| Compound | Space group | System | Method | Remark | Result |
|---|---|---|---|---|---|
| monoclinic Hf<sub>3</sub>PtS<sub>2</sub>Se<sub>6</sub> | P2/m, #10 | -0.5% uniaxial strain along [010] | rev-vdW-DF2 | doubtful: the gap is so narrow that the bands may be crossed or inverted | calculated minimum direct band gap 0.186 eV |
| InGaAl3Sb5 | R3m | +1.5% biaxial strain in the (0001) plane | DFT-PBEsol | - | strain energy per atom 4.636 meV per atom; average of the two in-plane principal stresses (tension taken as positive) 1.580 GPa |
| tetragonal Ti-Mo-Ru compound Ti<sub>2</sub>Mo<sub>2</sub>Ru | I4/mmm, #139 | - | DFT-PBEsol | - | wavenumber of the lowest-lying optical phonon at the Brillouin zone centre (negative if imaginary) 126.6 1/cm |
| orthorhombic LaZrAgN (lanthanum zirconium silver nitride) | Cmcm, #63 | - | SevenNet-l3i5 (machine-learned potential) | - | ΔH<sub>f</sub> -0.89 eV/atom |
| hexagonal MoTaS<sub>2</sub>Se<sub>2</sub> | P-6m2, #187 | +0.8% biaxial strain in the (0001) plane | rev-vdW-DF2 | - | DOS near E<sub>F</sub> (about ±0.2 eV) 0.499 states/eV per atom; strain energy per atom 1.691 meV per atom; average of the two in-plane principal stresses (tension taken as positive) 1.798 GPa |
| orthorhombic Sc-Ni compound Sc<sub>3</sub>Ni | Cmcm, #63 | -4.5% biaxial strain in the (001) plane | DFT-PBEsol | - | DOS near E<sub>F</sub> (about ±0.2 eV) 1.326 states/eV per atom; strain energy per atom 30.59 meV per atom; average of the two in-plane principal stresses (tension taken as positive) -5.651 GPa |
| PuIn2 | Cmmm | +2.25% biaxial strain in the (100) plane | DFT-HSE06 | not the ground state; doubtful: the result may have an error that comes from the set-up or the analysis | largest single-site spin moment (m<sub>max</sub>) 5.039 Bohr magnetons |
| tetragonal Ti-In-Al compound Ti<sub>2</sub>InAl | P4/mmm, #123 | +0.8% biaxial strain in the (100) plane | vdW-DF3-opt2 | - | DOS near E<sub>F</sub> (about ±0.2 eV) 0.833 states/eV per atom; average Fermi velocity 3.109 10⁵ m/s |
| Hf6CoS2 | P-62m | - | DFT-r2SCAN | - | D<sub>calc</sub> 12.52 g/cm^3; mean nearest-neighbour (NN) spacing 2.661 Å; a-axis length 7.253 Å; lattice parameter c 3.476 Å; ⟨d⟩ from the S site to its 9 NNs 2.785 Å |
| trigonal Ge<sub>2</sub>Bi<sub>2</sub>S<sub>5</sub> | P-3m1, #164 | - | rev-vdW-DF2 | - | onset of the high-absorption region (α ≥ 10/μm) 1.435 eV; optical reflectance for 589 nm light 55.12 %; n(589 nm) 5.925; extinction coefficient k at 589 nm 2.201; n(193 nm) 0.863; extinction coefficient k at 193 nm 1.531 |
| rhombohedral CdHg<sub>3</sub>MgS<sub>5</sub> (cadmium mercury magnesium sulfide) | R3m, #160 | at 1.5 GPa | DFT-r2SCAN | - | a-axis length 4.121 Å; lattice parameter c 50.36 Å; D<sub>calc</sub> 6.045 g/cm^3; mean nearest-neighbour (NN) spacing 2.507 Å; ⟨d⟩ from the S site to its 4 NNs 2.523 Å |
| rhombohedral Fe-Pd compound FePd | R-3m, #166 | - | MEAM (force field) | - | wavenumber of the lowest-lying optical phonon at the Brillouin zone centre (negative if imaginary) 90.82 1/cm |
| tetragonal Nb<sub>3</sub>Si<sub>2</sub> (niobium silicide) | P4/mbm, #127 | -2% biaxial strain in the (110) plane | DFT-PBEsol | - | DOS near E<sub>F</sub> (about ±0.2 eV) 0.706 states/eV per atom; strain energy per atom 16.60 meV per atom; average of the two in-plane principal stresses (tension taken as positive) -8.324 GPa |
| Cu2ZnTiS2Se2 | Aem2 | - | PET-OMat-S (machine-learned potential) | - | cell volume per atom 20.9 A^3/atom |
| monoclinic Zr<sub>4</sub>RuSi<sub>4</sub> (zirconium ruthenium silicide) | C2/m, #12 | - | PBEsol+DMFT | - | long-time d-shell moment in the paramagnet (maximum over sites) 0.088 Bohr magnetons; maximum equal-time d-shell moment 1.469 Bohr magnetons; QP mass enhancement 1.037 |
| FePbGe | Pbcm | - | DFT-r2SCAN | doubtful | energy relative to the ordered Ima2 structure -59.05 meV per atom |